Q: What does r2SCAN give for La4Ge2SSe (Cmmm) (at 2 GPa)?
A: The longest La bond length in the first coordination shell is 3.080 angstrom and the relative volume change is -2.825 %.

Task: estimate the HSE06 result for FePbTeO6 (P-31m, #162).
Answer: highest spin moment of any atom 2.040 μ_B

Q: What does SevenNet-0 (machine-learned potential) give for HfZr3VO10 (R3m, #160) (remark: without LO-TO splitting)?
A: The ω_max(Γ) is 591 cm-1.

Q: What does PBEsol give for BaSrTi2O6 (P4/mmm, #123)?
A: The V/N is 12.2 Å3/atom.